Computed values

* CaPb₂SnTe₄ (No. 123): HSE06 ΔEf -0.75 eV/atom
* W₃Ta (No. 123): HSE06 (remark: doubtful: it includes the strain energy of another functional's geometry) ΔEf -0.09 eV/atom